HSE run on cubic Sc2O3, Cl at the O position (remark: this method missed its lab check on levels) finished: 300 K emission peak width (FWHM) for capture of a VBM hole by the 0 charge state = 0.68 eV
DFT-LDA run on zinc-blende-type GaN alloyed with Ca and Zr at cation fractions of 16.7% and 16.7%, respectively, cell and ions relaxed to zero stress, single Ga32Ca8Zr8N48 SQS cell (remark: not checked against measurements; sensitive to the k-mesh or electronic state) finished: energy relative to the wurtzite-type (B4) structure = 45.3 meV per formula unit
rev-vdW-DF2//r²SCAN+rVV10 run on F-terminated Si(111) (one F per surface Si atom), etch step (*Si)SiF3 + HCl(g) → *SiH + SiClF3(g) (HCl breaking the last Si-Si back bond; once the site has reacted with 2 F2), periodic slab with a lateral area of 1.15 nm² (remark: not checked against measurements; an adsorbed atom starts beneath the surface; may include the relief of strain in an etched pit; other bonds change too; the product probably lies well above its usual form) finished: relative energy of the separated products (separated reactants = 0) = -0.70 eV
HSE06 on r²SCAN geometries run on amorphous In-Ga-Zn-O (In:Ga:Zn = 3:1:2), O atom (neighbours Ga at 1.86 Å (which has 4 O), Zn at 2.00 Å (4 O), In at 2.23 Å (5 O); H at 2.20 Å; 2.2 Å from the defect) at interstitial H (charge 0; as H on metal; nearest metals Zn at 1.7 Å, Zn at 1.9 Å, In at 2.7 Å, Ga at 3.1 Å and In at 3.3 Å) (remark: a learned potential made the glass; the structure isn't a minimum in HSE06; this form is never the stable one in HSE06) finished: Fermi contact coupling A_iso of ¹⁷O = -70.0 MHz, principal ¹⁷O hyperfine coupling constant of smallest magnitude = -36.0 MHz, ¹⁷O hyperfine tensor eigenvalue of second-largest magnitude = -37.0 MHz, largest-magnitude principal component of the oxygen-17 hyperfine interaction = -137 MHz
HSE run on hexagonal GaN, antisite Ga on the N sublattice, charge +3, spin 1/2, about Cs symmetry, nucleus: N with 4 Ga at 1.93 to 1.96 Å, 2.91 Å from the atom with the most spin, mean of 2 alike (remark: this charge is never the stable one) finished: ¹⁴N principal hyperfine coupling constant (smallest in magnitude) = 20.4 MHz, principal component of A(¹⁴N) with the second-largest magnitude = 20.6 MHz, largest-magnitude principal value of the ¹⁴N hyperfine tensor = 35.2 MHz, core-polarization contribution to the ¹⁴N isotropic hyperfine coupling constant = -4.62 MHz
HSE06 on r²SCAN geometries run on amorphous In-Zn oxide (In:Zn = 1:3), Zn atom (bonded to 4 O; 2.52 Å from the defect) at an O vacancy holding one H (charge +1; as H on metal; the missing O was bonded to 4 Zn; nearest metals Zn at 1.7 Å, Zn at 2.0 Å, Zn at 2.4 Å, Zn at 2.6 Å and Zn at 3.4 Å) (remark: such values missed their lab check; a learned potential made the glass; includes a lasting rearrangement of the glass) finished: zinc-67 quadrupolar coupling C_Q = 25.3 MHz
GGA-PBEsol run on AlNi in Pm-3m, No. 221, randomly located oxygen interstitial defects (O_i), 2.8 defects per 100 lattice sites (remark: not fully relaxed) finished: rms displacement u_rms of atoms from their lattice sites = 0.11 Å, largest principal strain against the perfect crystal at equal volume (in any cell, uncertain by up to 2 points) = 0.9 %, average number of Al neighbors per interstitial atom = 2.1, average number of Ni neighbors per interstitial atom = 2
r²SCAN+rVV10 run on Ni(110) substrate with a pseudomorphic Rh coating, θ = 1 ML finished: E_vac − EF = 4.67 eV, shortest distance between the first layer and substrate Ni atoms = 2.49 Å, mean Bader charge per first-layer atom = -0.16 e, unsigned Hirshfeld spin moment per atom in the outermost layer = 1.05 Bohr magnetons, surface d-band center vs. EF, top layer = -2.03 eV